TaNb, (010) thin film, approx. thickness: 14 Å, orientation: {110} (parent cubic basis), substitution: Hf for outermost Nb
functional: LDA (VWN)
DOS within ~0.2 eV of EF: 1.426 states/eV per atom

(110)-oriented orthorhombic FeCo2Pt surface (Pmmm), 6.3 Å thick film
functional: PBE
DOS within ~0.2 eV of EF: 1.093 states/eV per atom
spin polarisation in the vicinity of the Fermi level: -71.76 %
maximum spin magnetic moment on a single atom: 2.917 μB

(10-10)-oriented trigonal Ti2CN surface (P-3m1), 7.8 Å thick film
functional: r2SCAN
DOS within ~0.2 eV of EF: 0.594 states/eV per atom

(10-10)-oriented trigonal Ta2N surface (P-3m1), 8.1 Å thick film
functional: PBE
DOS within ~0.2 eV of EF: 0.641 states/eV per atom

PtPI (P3m1), sheet, 2 layers
functional: PBE+D3(BJ)
DOS within ~0.2 eV of EF: 0.422 states/eV per atom

cubic Au (Im-3m)
functional: PBE
remark: doubtful
DOS within ~0.2 eV of EF: 0.279 states/eV per atom

(11-20)-oriented trigonal PtNiSi surface (P3m1), 3.9 Å thick film
functional: r²SCAN+rVV10
DOS within ~0.2 eV of EF: 0.559 states/eV per atom

Pt2GeSi (P21/m), (010) surface, 3.6 Å film
functional: optB88-vdW
DOS within ~0.2 eV of EF: 0.586 states/eV per atom